DFT results

Calculations on As2S3 [P-1] (+2% equibiaxial strain in (001), other strain components zero) with r2SCAN+D3(BJ) (remark: doubtful) yield an electron effective mass of 0.86 m_e.
Calculations on Hf4Se2TeS5 [Cm] with optB88-vdW yield an electron effective mass of 0.42 m_e.
With r2SCAN+D3(BJ), we obtain for BiAsSe2Te [R-3m] an electron effective mass of 0.13 m_e.
With HSE06, we obtain for Ca3AsClBr2 [P4/mmm] an electron effective mass of 0.41 m_e.
With r2SCAN+rVV10, we obtain for LaYScAlO6 [R3] (-0.5% uniaxial strain along [11-20]) (remark: doubtful) an electron effective mass of 1.30 m_e.
Calculations on SrAu2F12 [P-4m2] with rev-vdW-DF2 yield an electron effective mass of 1.60 m_e.
With rVV10, we obtain for C20H14S2 [P2_1/c] (under 3 GPa pressure) an electron effective mass of 1.32 m_e.
Calculations on In2Ga3P4Sb [Cm] (lattice fixed to that of In2Al3P4Sb) with r2SCAN yield an electron effective mass of 0.08 m_e.
With r2SCAN+D3(BJ), we obtain for tetragonal CHN [I4mm] an electron effective mass of 1.01 m_e.
With HSE06+D3(BJ), we obtain for C6H6N2OTe2 [P2_1] (remark: doubtful) an electron effective mass of 7.04 m_e.
With r2SCAN+rVV10, we obtain for C10H10Br2N2Pd [C2/m] (-2% biaxial strain in the (100) plane) (remark: doubtful) an electron effective mass of 1.71 m_e.
Calculations on Mg5SSeTe3 [R3m] (+1.2% [1-100] uniaxial strain) with PBEsol yield an electron effective mass of 0.20 m_e.
Calculations on scheelite SrWO4 [I41/a] with vdW-DF yield an electron effective mass of 2.60 m_e.
With rev-vdW-DF2, we obtain for InGeS3 [C2/m] an electron effective mass of 0.30 m_e.
Calculations on Cs3TaS4 [I-42m] with PBEsol yield an electron effective mass of 0.86 m_e.
With r2SCAN, we obtain for ZnTa2O6 [C2] (under biaxial strain of -2.4% in the (001) plane) an electron effective mass of 1.00 m_e.
Calculations on Cs3AlF6 [I4/mmm] with r2SCAN yield an electron effective mass of 0.47 m_e.
Calculations on In4Ga2Se5S [P3m1] (under 8 GPa pressure) with r2SCAN+D3(BJ) yield an electron effective mass of 0.36 m_e.
With r2SCAN+D3(BJ), we obtain for TeI4 [I4_1/amd] (under biaxial strain of -1.2% in the (001) plane) an electron effective mass of 1.05 m_e.
Calculations on Hf3Zr2O10 [R-3m] with r2SCAN yield an electron effective mass of 1.08 m_e.
Calculations on TiW2O8 [P-3m1] with r2SCAN+D3(BJ) yield an electron effective mass of 0.88 m_e.
Calculations on SrSnO3 [Imma] (+3.6% [010] uniaxial strain) with GLLB-SC yield an electron effective mass of 0.34 m_e.
With r2SCAN, we obtain for Nb2MoO8 [Cmm2] an electron effective mass of 1.53 m_e.
With r2SCAN+D3(BJ), we obtain for Hf2Zr2S7Se [P3m1] (+1% [0001] uniaxial strain) an electron effective mass of 0.69 m_e.